Simulation summary

* boron monoselenide (BSe) (Fmm2), freestanding sheet, 2-layer slab: HSE06+D3 (remark: doubtful) electron effective mass m* 0.29 m_e
* RbK4CuSb2 (R-3m): r2SCAN meta-GGA electron effective mass m* 0.22 m_e
* RbAgAu2Se2 (C2/m): r2SCAN meta-GGA electron effective mass m* 0.36 m_e
* La2MgSiO6 (I4/m): optPBE-vdW electron effective mass m* 0.68 m_e
* SnPbSTe (P21/m): r2SCAN meta-GGA (remark: doubtful) electron effective mass m* 0.18 m_e
* strontium metavanadate (SrV2O6) (C2/c): vdW-DF2 electron effective mass m* 2.54 m_e
* Cu3Sc3SeS5 (P31m): r2SCAN meta-GGA electron effective mass m* 0.81 m_e
* Zn2Ba2PSbO (P1): DFT (PBEsol) (remark: doubtful: it relaxed to a cell whose proportions differ from the given one's by over 8%) electron effective mass m* 0.23 m_e
* ordered WS1.5Te0.5 (P2/m): BEEF-vdW (remark: doubtful) electron effective mass m* 0.64 m_e
* InGa5TeS5 (Cm): rev-vdW-DF2 electron effective mass m* 0.17 m_e
* ordered Mg0.2Hg0.4Zn0.4Te (R3m): AM05 electron effective mass m* 0.04 m_e
* Cu2CoIrS4 (Pm): DFT (PBEsol) electron effective mass m* 0.45 m_e